First-principles data

When Ge1 Ni2 Zr1 (P63/mmc, No. 194) is calculated with r2SCAN meta-GGA, the atomic volume is 14 Å³ per atom.
When Ag2IrF6 (C2/m) is calculated with HSE06 hybrid DFT, the calculated min. direct gap is 1.86 eV.